DFT results

Within HSE06 with r2SCAN's spin-orbit shift, 1L-MoxW1−xSe2 (x = 0.25)/1L-MoS2 is found to have a computed band gap of MoS2 of 2.07 eV and a computed band gap of Mo0.25W0.75Se2 of 1.74 eV. a KPrTe2(10-14)/rhombohedral Ga2O3(10-11) stack was studied in r2SCAN+rVV10, where its ideal work of separation equals 0.985 J/m², its d_min (film–substrate) equals 2.16 Å and its interface dipole (ID) equals -1.05 eV. Within r2SCAN+rVV10 with HSE06 band edges, P4/nmm LaOCl(001) on P4/nmm NdOCl(001) (remark: 4f levels left out) is found to have a VBO (LaOCl relative to NdOCl) of -0.215 eV and a CBO (LaOCl relative to NdOCl) of -0.552 eV. the β-AlGaO3/β-(AlxGa1−x)2O3 (x = 0.25) heterojunction (substrate: β-Ga2O3(010)) was studied in a dielectric-dependent hybrid + SOC (remark: this method failed a lab check: barrier for holes), where its VBO (β-AlGaO3 relative to β-Al0.5Ga1.5O3) equals -0.0777 eV.